Calculations on TaAgCu4 (space group F-43m) with vdW-DF (remark: without LO-TO splitting) yield a highest zone-center phonon frequency of 362 cm⁻¹.
Calculations on BaB₂HfO₆ (space group R3̄, no. 148) (under uniaxial strain of +2% in the [112̄0] direction) with DFT (r2SCAN) (remark: without LO-TO splitting) yield a highest zone-center phonon frequency of 1259 cm⁻¹.
Calculations on Hg₄SeSPo₂ (space group I4̄, no. 82) with DFT (r2SCAN) (remark: without LO-TO splitting) yield a highest zone-center phonon frequency of 224 cm⁻¹.
Calculations on InZnY₂ (space group P4/mmm, no. 123) (under uniaxial strain of +1.2% in the [001] direction) with MACE-MPA-0 (machine-learned potential) (remark: without LO-TO splitting) yield a highest zone-center phonon frequency of 134 cm⁻¹.
With DFT-PBEsol, we obtain for In2Ga2S5Se (space group C2) (-1.5% uniaxial strain along [100]) (remark: without LO-TO splitting) a highest zone-center phonon frequency of 347 cm⁻¹.
With DFT-PBEsol, we obtain for Zn₄YMg (space group Immm, no. 71) (remark: without LO-TO splitting) a highest zone-center phonon frequency of 237 cm⁻¹.
With DFT (r2SCAN), we obtain for BiK₂LiCl₆ (space group R3, no. 146) (remark: without LO-TO splitting) a highest zone-center phonon frequency of 269 cm⁻¹.
With r2SCAN+D3(BJ), we obtain for LuBrI₂ (space group P2₁/m, no. 11) ((010) biaxial strain, ε = +1.5%) (remark: without LO-TO splitting) a highest zone-center phonon frequency of 164 cm⁻¹.